Simulation summary

compound	symmetry	case	functional	result
SnLi	Pm-3m, cubic	wavelength: 800, thickness: 10	DFT (PBEsol)	b* 11; CIELAB chroma 11; solar-weighted absorptance of a planar surface 10 %; daylight transmittance at a film thickness of 10 nm 40 %; spectral width of the hyperbolic region 0.00 eV; reflectivity difference ΔR between polarisations at λ = 800 nm 0 points
Zn3Pd2Ca	P6/mmm, hexagonal	wavelength: 532, thickness: 10	DFT (PBEsol)	b* 19; CIELAB chroma 19; solar-weighted absorptance of a planar surface 30 %; daylight transmittance at a film thickness of 10 nm 48 %; spectral width of the hyperbolic region 0.00 eV; reflectivity difference ΔR between polarisations at λ = 532 nm 34 points